Simulation summary

compound	case	functional	remark	isotropic hyperfine constant A_iso of ¹¹⁵In [MHz]	smallest-magnitude principal value of the ¹¹⁵In hyperfine tensor [MHz]	A_mid(¹¹⁵In) (hyperfine principal value of intermediate magnitude) [MHz]	¹¹⁵In hyperfine interaction along the principal axis of strongest coupling [MHz]
low-density amorphous InGaZnO4 (5.24 g/cm³)	In atom (neighbours O at 2.12, 2.14, 2.16, 2.16, 2.25 and 2.33 Å; nearest metal Ga at 3.08 Å; 4.63 Å from the defect) at an O vacancy (charge +1; the missing O was bonded to 1 In, 1 Ga and 1 Zn; nearest metals Ga at 1.7 Å, In at 2.2 Å, Zn at 3.0 Å, Zn at 3.4 Å and Zn at 3.8 Å)	r²SCAN	not checked against measurements; a learned potential made the glass; this method's Ga and In couplings were 30 to 70% too small in two measured radicals; the isotropic part lacks core polarization; this form is never the stable one in HSE06	-20.2	-19.9	-20.0	-20.6